* TiTaMnPt [F-43m]: PBEsol mean density of states in a window of roughly ±0.2 eV centred on EF 1.179 states/eV per atom, mean Fermi speed 3.127 10⁵ m/s
* Ti2BTe [R-3m]: PBEsol mean density of states in a window of roughly ±0.2 eV centred on EF 0.651 states/eV per atom, mean Fermi speed 3.347 10⁵ m/s, modulus of rigidity (Hill average) 79.01 GPa, modulus of elasticity (Hill average) 196.9 GPa, elastic constant C11 223.5 GPa, elastic constant C12 78.17 GPa
* Fe4Al3 [I4/mmm], uniaxially strained by +4.5% along [001], zero transverse strain: HSE06 mean density of states in a window of roughly ±0.2 eV centred on EF 0.257 states/eV per atom, spin polarization around the Fermi energy -21.96 %, maximum local spin moment 3.053 μB, energy difference ΔE with respect to the unstrained lattice 12.69 meV atom⁻¹, longitudinal stress in uniaxial tension (+) or compression (−) 6.332 GPa
* Zr5In [Cmmm]: r2SCAN+SOC (remark: doubtful: the average over energy may be far from the value at the Fermi level itself, and can even change the other way) mean density of states in a window of roughly ±0.2 eV centred on EF 1.105 states/eV per atom
* TaZnSi2 [P4/mmm]: PBEsol mean density of states in a window of roughly ±0.2 eV centred on EF 0.652 states/eV per atom, elastic constant C11 134.3 GPa, elastic constant C12 155.4 GPa, elastic constant C13 136.4 GPa, elastic constant C33 213.5 GPa, elastic constant C44 87.07 GPa
* HfSnS2Te2 [P3m1]: r2SCAN mean density of states in a window of roughly ±0.2 eV centred on EF 0.196 states/eV per atom
* In2Al2PSb3 [R3m]: GAM mean density of states in a window of roughly ±0.2 eV centred on EF 0.056 states/eV per atom
* Sr2PdGa3 [P-6m2]: LDA mean density of states in a window of roughly ±0.2 eV centred on EF 0.616 states/eV per atom
* La3AuGa2 [P4/mmm]: r2SCAN (remark: doubtful) mean density of states in a window of roughly ±0.2 eV centred on EF 0.850 states/eV per atom
* In3GaN3Sb [Pmm2]: HSE06 mean density of states in a window of roughly ±0.2 eV centred on EF 0.112 states/eV per atom, modulus of rigidity (Hill average) 34.91 GPa, modulus of elasticity (Hill average) 93.41 GPa, Hill-averaged Poisson ratio 0.338, longitudinal wave speed cL in a polycrystal 4.582 km/s, polycrystalline transverse sound velocity 2.266 km/s
* Mn4Pt3Ni [P4/mmm]: AM05 mean density of states in a window of roughly ±0.2 eV centred on EF 0.490 states/eV per atom, spin polarization around the Fermi energy -27.76 %, maximum local spin moment 3.828 μB
* TiMoReS6 [Cm], under 4.5 GPa pressure: HISS mean density of states in a window of roughly ±0.2 eV centred on EF 0.105 states/eV per atom